Q: What does r²SCAN give for heavily arsenic-doped ZnO (P63mc, 6.25% of the zinc replaced, 2.6×10²¹ dopant atoms/cm³) (neutral dopant superlattice, lattice fixed at the undoped r2SCAN value, C_s site, without SOC) (remark: not checked against measurements; the Fermi level is uncertain)?
A: The E_F − E_CBM is 1.230 eV.